Formula & Space group & System & Functional & E_surf [J m-2] & measured \\
\hline
simple cubic Ge (001) surface & Pm-3m & 16.3 Å film & DFT (PBE) & 0.37 & Ge (Fd-3m): surface energy 1.06 J/m² ({111} implied) \\
rock salt AlN (001) surface & - & 10.1 Å film & DFT (PBEsol) & 1.55 & - \\